Computed values

Cu₅YBa₂S₆(010) (#12), outermost layer Cu5YBa2S6, subsurface Cu5YBa2S6
functional: r2SCAN
surface formation energy: 0.7 J/m2

W2C (P-31m), (11-21) surface, ending in 3 W over 2 C
functional: r2SCAN
vacuum work function: 4.7 eV
expt.: W2C (phase not stated): work function 4.58 eV (Richardson constant 190 A/cm2K2)

antifluorite Rb2S (Fm-3m), (110) surface, ending in half a plane of Rb2S over Rb2S
functional: r2SCAN+rVV10
energy of filled surface states above the top of the valence band: 0.45 eV
scalar surface stress ½ Tr f (positive if tensile): 0.2 N/m

zinc blende indium monophosphide (#216), vacancy-mediated S diffusion on the P sublattice, 2+ charge state
functional: HSE06
remark: The guest and the vacancy have formal charges of one sign, so they may repel, and be kept together only by the definition
migration barrier for 3D percolation: 2.39 eV

MgB₂C₂ (#64), Al dopant on a C site, Wyckoff site 16g, x = 0.12, y = 0.17, z = 0.22, growth conditions minimizing the defect's E_form
functional: r2SCAN with HSE06 band edges
remark: further charges may be stable
formation energy at the VBM for charge state +3: 2.59 eV
formation energy at the VBM for charge state +2: 3.40 eV
formation energy at the VBM for charge state +1: 4.49 eV
formation energy at the VBM for charge state 0: 6.33 eV

Ti3O3N2 (Cmcm), neutral N vacancy, N-rich
functional: r2SCAN
defect formation energy: 2.4 eV

WBi₆O₁₂ (#148), H in an interstitial position
functional: HSE06
remark: further charges may be stable
(+/−) thermodynamic transition level above the valence band edge: 2.91 eV
(+/−) thermodynamic transition level below the conduction band edge: 0.42 eV

Pd₂BaS₄ (#11)
functional: r2SCAN with HSE06 band edges
p-type doping limit above the VBM: -0.06 eV
depth of the n-type pinning level below EC: -0.10 eV

Bi₄Sr₈OF₂(103) (#139), outermost layer Sr, subsurface F, from the bulk band edges
functional: r2SCAN+rVV10
CBM depth below vacuum: 1.2 eV

Bi₂Ba₅P(100) (#15), outermost layer half a plane of Ba, subsurface Ba and Bi
functional: r2SCAN+rVV10
surface relaxation Δz of the outer Ba atoms (relative to the slab center, outward positive): 0.16 Å

NiMn0.75Cu0.25F6 (R-3), random alloy
functional: r2SCAN+U
ΔHf: -2.3 eV/atom

wurtzite-derived Zn₂PN₃(110), outermost layer half a plane of Zn, subsurface N
functional: r2SCAN
surface relaxation Δz of the outer Zn atoms (relative to the slab center, outward positive): -0.29 Å